When CsCu3TiSe4 in P21/m (temperature: 300) is calculated with PET-MAD, anharmonic (SCPH), on a structure that the potential relaxed and DFT didn't, the static frequency of the softest supercell mode at 300 K from SCPH with an MLIP is 9 cm^-1, the lowest static phonon frequency among unit-cell-doubling modes at 300 K from SCPH using a machine-learning interatomic potential is 9 cm^-1, the static ω(Γ) of the lowest optical mode, if IR-active, at T = 300 K (SCPH, MLIP) is 34 cm^-1, the anharmonicity measure σ including zero-point motion at 300 K from SCPH with a machine-learned potential is 0.29, the SCPH phonon free energy at 300 K using a machine learning interatomic potential is -45.2 meV per atom and the lowest temperature of dynamical stability from SCPH with an MLIP is 0.0 K.
We ran PET-MAD, anharmonic (SCPH), on a structure that the potential relaxed and DFT didn't on Ba5Si8O21 in #15 (temperature: 300) and found that its static frequency of the softest supercell mode at 300 K from SCPH with an MLIP is -30 cm^-1, its static ω(Γ) of the lowest optical mode, if IR-active, at T = 300 K (SCPH, MLIP) is -30 cm^-1, its anharmonicity measure σ including zero-point motion at 300 K from SCPH with a machine-learned potential is 0.22 and its degree of anharmonicity σ at 300 K from SCPH with a machine-learning interatomic potential, neglecting zero-point vibrations is 0.21.
We ran PET-OMat, anharmonic (SCPH), on a structure that the potential relaxed and DFT didn't on B2 FeCo (temperature: 300) and found that its static frequency of the softest supercell mode at 300 K from SCPH with an MLIP is 70 cm^-1, its lowest static phonon frequency among unit-cell-doubling modes at 300 K from SCPH using a machine-learning interatomic potential is 140 cm^-1, its anharmonicity measure σ including zero-point motion at 300 K from SCPH with a machine-learned potential is 0.15, its SCPH phonon free energy at 300 K using a machine learning interatomic potential is -0.7 meV per atom, its lowest temperature of dynamical stability from SCPH with an MLIP is 0.0 K and its degree of anharmonicity σ at 300 K from SCPH with a machine-learning interatomic potential, neglecting zero-point vibrations is 0.15.
We ran PET-OMAD, anharmonic (SCPH), on a structure that the potential relaxed and DFT didn't on chalcopyrite silver aluminum selenide (temperature: 300) and found that its static frequency of the softest supercell mode at 300 K from SCPH with an MLIP is 22 cm^-1, its lowest static phonon frequency among unit-cell-doubling modes at 300 K from SCPH using a machine-learning interatomic potential is 27 cm^-1, its static ω(Γ) of the lowest optical mode, if IR-active, at T = 300 K (SCPH, MLIP) is 24 cm^-1, its anharmonicity measure σ including zero-point motion at 300 K from SCPH with a machine-learned potential is 0.29, its SCPH phonon free energy at 300 K using a machine learning interatomic potential is -34.9 meV per atom and its lowest temperature of dynamical stability from SCPH with an MLIP is 0.0 K.
When Sc2BiSe in #194 (temperature: 300) is calculated with PET-OMAD, anharmonic (SCPH), on a structure that the potential relaxed and DFT didn't, the static frequency of the softest supercell mode at 300 K from SCPH with an MLIP is 36 cm^-1, the lowest static phonon frequency among unit-cell-doubling modes at 300 K from SCPH using a machine-learning interatomic potential is 36 cm^-1, the anharmonicity measure σ including zero-point motion at 300 K from SCPH with a machine-learned potential is 0.23, the SCPH phonon free energy at 300 K using a machine learning interatomic potential is -29.6 meV per atom, the lowest temperature of dynamical stability from SCPH with an MLIP is 0.0 K and the degree of anharmonicity σ at 300 K from SCPH with a machine-learning interatomic potential, neglecting zero-point vibrations is 0.22.